DFT results

rev-vdW-DF2//r2SCAN+rVV10 gives the reaction O-H* + Ti(NMe2)4 → O-Ti(NMe2)3* + HNMe2 (first ligand exchange) on hydroxylated bixbyite Y2O3(111), with 3.1 bridging OH per nm² (1.94 nm² cell) (remark: not checked against measurements) a reaction energy (from the separated reactants to the separated products) of -1.47 eV, a reaction energy (from the separated reactants to the adsorbed products, before desorption) of -2.01 eV and a desorption energy of the gaseous product of 0.54 eV.
PBE0-D3(BJ)/SMD//B3LYP-D4 gives the aqueous oxidation of the Ge-H bond of Ge(GeH3)3-H (a cluster model of germanium) by peracetic acid with HF (3 extra waters included explicitly, relative to the preassociated etchant at 1 M, single-step oxidation path) (remark: this method missed its lab check; the change with temperature is unreliable; B3LYP-D4 and ωB97M-V disagree, so the saddle may be misplaced; ωB97M-V's barriers for Ge and SiGe are far above those from measured etch rates) a log10 of the Eyring rate per bond in s⁻¹ (80 °C, 1 mol/L of preassociated etchant) of -1.4.
ωB97M-V/C-PCM//B3LYP-D4 with no outer waters gives the solution equilibrium [Sn(H2O)5]^2+ + C10H12N2O8^4- <=> [Sn(C10H12N2O8)]^2- + 5 H2O (water as solvent) (ligand, in any protonation state: ethylenediaminetetraacetate) (remark: the same calculation in ωB97M-V/SMD missed its lab check) a log10 of the binding constant at 25 °C of 61.3.
rev-vdW-DF2 predicts that HCHO adsorbed on Si/Ti-terminated Ti5Si3(0001) (remark: the program warned about an electronic state) has a zero-point energy change on adsorption of 0.08 eV, a net Bader charge on the adsorbate of -1.08 e, a work function change on adsorption (one adsorbate per 1.44 nm²) of -0.11 eV and a highest harmonic wavenumber of the adsorbate of 3059 cm-1.
HSE06 on r2SCAN geometries predicts that an O atom (bonded to 2 Ga and 1 Zn; 2.91 Å from the defect) at an O vacancy (charge 0; the missing O was bonded to 1 Ga and 2 Zn; nearest metals Ga at 1.5 Å, Zn at 1.8 Å, Zn at 2.1 Å, Ga at 2.8 Å and Ga at 3.3 Å) in a-Ga-Zn-O (cation ratio Ga:Zn = 1:1) (remark: such values missed their lab check; a learned potential made the glass; the sign means little, as η is near 1) has a quadrupole coupling C_Q of ¹⁷O of 4.51 MHz.
r2SCAN with half a core hole gives an O atom (neighbours Zn at 2.02 Å (which has 4 O), Zn at 2.02 Å (4 O), Zn at 2.05 Å (4 O), In at 2.15 Å (5 O); 1.66 Å from the defect) at an O vacancy (charge +2; the missing O was bonded to 1 In and 3 Zn; nearest metals Zn at 1.8 Å, In at 2.5 Å, Zn at 2.5 Å, Zn at 2.6 Å and In at 3.3 Å) in amorphous In-Zn oxide (In:Zn = 1:2) (1 eV broadening, energy scale calibrated to ZnO's measured peak) (remark: such values missed their lab check; a learned potential made the glass; includes a lasting rearrangement of the glass) an onset of the O K-edge absorption (where the cross-section reaches 0.25 Mb) of 531.18 eV, a centroid of the O K-edge absorption (over 528 to 548 eV) of 538.59 eV, a peak energy of the O K-edge absorption (1st of 3 peaks) of 532.5 eV, a peak energy of the O K-edge absorption (2nd of 3 peaks) of 537.6 eV and a peak energy of the O K-edge absorption (3rd of 3 peaks) of 545.8 eV.
r2SCAN+rVV10 gives one Br atom on free-standing graphene with a four-atom hole (one C and its three neighbours) (at the transition state for passing through) (remark: bonds of the sheet break open; within the noise) a harmonic wavenumber of the guest with the sheet held still (3rd highest mode, negative if imaginary) of -34 cm-1.
r2SCAN meta-GGA gives Zr at the fcc Rh Σ7 (321)[-111] symmetric tilt GB (optimal segregation site, A = 0.81 nm² per solute atom) a shortest Zr-Rh distance from the solute of 2.66 Å, a Bader charge of the Zr solute of 1.76 e and a Voronoi volume of the Zr solute of 15.5 Å³.
rev-vdW-DF2//r2SCAN+rVV10 gives the reaction Hf* + Cl* + H2O(g) → Hf(OH)* + HCl(g) at a top Hf atom (originally bonded to 4 O and 3 Cl) on chlorinated m-HfO2(-111) with 9.2 Cl/nm² (in-plane supercell area: 1.31 nm2) (remark: not checked against measurements; a state may be metastable; includes the strain of a crowded layer; may include a rearrangement of the surface) a reaction energy of the ligand's uptake of -1.06 eV.
DD-PBE0 on HSE06 geometries gives a defect pair of a Mn dopant on a Ga site and a Li interstitial defect (Mn(Ga)–Li(i)) in wurtzite gallium mononitride (P63mc) (charge +1, spin 2, about C1 symmetry, nucleus: Ga with 4 N at 1.88 to 2.00 Å and 1 Li at 2.33 Å, 3.39 Å from the atom with the most spin) (remark: the isotropic part lacks core polarization) an isotropic ⁶⁹Ga hyperfine coupling a of 23.1 MHz and an axial ⁶⁹Ga hyperfine coupling b (A∥ = a + 2b) of 1.55 MHz.
PBEsol on r2SCAN geometries predicts that a Pd dopant on a N site (Pd(N)) in dititanium nitride (Ti2N) (P42/mnm) (remark: not checked against measurements) has a solution energy (against bulk Pd and N2) of 7.40 eV.
PBEsol ΔSCF on r2SCAN+rVV10 geometries gives a C atom (bonded to 3 H and C; one of 6 alike) of intact adsorbed Ti(OiPr)4 on clean (001) face of TiSi2 in the C54 structure (adsorption density 0.64 nm⁻²) (remark: not checked against measurements; the thin slab distorts; the surface is metastable, as it has a lower form; the hole is probably overscreened in this small cell; a charge-transfer final state, so the main line may lie higher) a core-level C 1s binding-energy shift (relative to C bonded to 3 H and C in gaseous Ti(OiPr)4, after adding the adsorbate-free surface's work function) of -1.03 eV.
r2SCAN+rVV10 gives the band of the In-Cl stretch of Cl bonded to In (one mode per cell) at the reacting site after the step HfCl4 → HfCl3* + Cl* on bare (110) facet of InP (slab model with a cell area of 1.5 nm²) (remark: noisy force constants; the product may have lower forms) a Cartesian force constant between the bond's two atoms (along the bond) of 9.3 eV/Å².
harmonic transition-state theory on RPBE//rev-vdW-DF2 gives the reaction Si3H8* + Br* → SiH3SiH2SiH2* + HBr* on Si-terminated tetragonal MoSi2(112) precovered with 6.5 Br per nm² (1.24 nm² cell) (remark: the surface itself rearranges; the layer has a lower arrangement that the search missed; the barrier may be too high, as the path starts above the reactants' lowest state; the layer rearranges into a higher form than its reference, and a lower one may exist) a log10 of the forward rate constant in s⁻¹ (200 °C, per site at unit coverages) of -19.4, a log10 of the forward rate constant in s⁻¹ (300 °C, per site at unit coverages) of -13.9 and a log10 of the forward rate constant in s⁻¹ (400 °C, per site at unit coverages) of -10.1.
RPBE//r2SCAN+rVV10 predicts that the etch step (*CH2)2(*O)SiF + H2O(g) → (*CH2)2SiF(OH) + *OH (H2O breaking the Si-O back bond; CH2 in place of two of the site's O neighbours) on α-cristobalite SiO2(101) at a single-silanol coverage of 4.9 groups/nm² (lateral cell size: 1.63 nm²) (remark: not checked against measurements) has an adsorption energy before reaction (negative if bound) of -0.35 eV, a reaction energy (from the separated reactants to the product) of 0.70 eV and a reaction energy (from the separated reactants to the product, at the best site found) of 0.74 eV.
optB86b-vdW on r2SCAN geometries predicts that Ag diffusion via vacancies in iridium(IV) oxide (IrO2) (P42/mnm) (on the Ir sublattice, in a pair with one Ir vacancy) (remark: not checked against measurements; a structure wasn't relaxed in its final electronic state) has a solute-vacancy binding energy (positive if they attract) of 0.08 eV.